Simulation summary

ScCu2GaO4 (P-3m1)
functional: DFT (PBEsol)
shear modulus (Hill average): 50.15 GPa
Young's modulus (Hill average): 135.7 GPa
elastic constant C11: 215.7 GPa
elastic constant C12: 80.72 GPa
elastic constant C13: 109.0 GPa

silicon (Si)
functional: DFT (PBE)
shear modulus (Hill average): 62.21 GPa
Young's modulus (Hill average): 151.3 GPa
elastic constant C11: 152.8 GPa
elastic constant C12: 57.05 GPa
elastic constant C44: 74.16 GPa
measured: shear modulus = 65.97 GPa (298 K, quasi-isotropic), Young's modulus = 162 GPa, C11 = 165 GPa (cubic, single crystal, 298 K), C12 = 63.93 GPa (298 K), C44 = 79 GPa (diamond, single crystal, 298 K, p-type, 160 ohm cm, Debye-Sears effect)

InAl2As2P (P3m1)
functional: PET-OMAD-S (machine-learned potential)
shear modulus (Hill average): 33.50 GPa
Young's modulus (Hill average): 85.85 GPa
elastic constant C11: 117.8 GPa
elastic constant C12: 43.34 GPa
elastic constant C13: 34.96 GPa
elastic constant C33: 127.2 GPa

Zn4GeSiO8 (I-4)
functional: SevenNet-l3i5+D3(BJ) (machine-learned potential)
shear modulus (Hill average): 39.56 GPa
Young's modulus (Hill average): 107.3 GPa
elastic constant C11: 150.7 GPa
elastic constant C12: 109.6 GPa
elastic constant C13: 109.4 GPa
elastic constant C33: 166.4 GPa